{"formula": "NiPtAg₄Cu₁₀", "sg": "Pm, #6", "case": "+3% uniaxial strain along [001]", "xc": "HSE06 hybrid DFT", "calculated E_gap [eV]": 0.00}
{"formula": "Ni₃Fe", "sg": "Pmmn, #59", "case": "-3% biaxial strain in the (001) plane, other dimensions held", "xc": "DFT (PBEsol)", "remark": "doubtful: the average over energy may be far from the value at the Fermi level itself, and can even change the other way", "electronic DOS in a window of about ±0.2 eV centered on the Fermi energy [states/eV per atom]": 0.795}